Computed values

compound & space group & system & method & result & measured \\
\hline
ZB indium phosphide & - & shear strain of +2.4% between the [110] and [001] directions & PBEsol on HSE06 bands + spin-orbit coupling & spherically averaged electron mobility μ$_n$ (300 K) 4042 cm²/Vs; direction-averaged hole drift mobility at 300 K 267.2 cm²/Vs & unstrained InP (F-43m): electron mobility 4700 cm²/(V s) (300 K, Hall mobility, highest experimental value), hole mobility 150 cm²/(V s) (low-field) \\
Ta$_2$NbVN$_4$ & Pmm2 & - & rVV10 & atomic volume 10.7 A^3/atom & - \\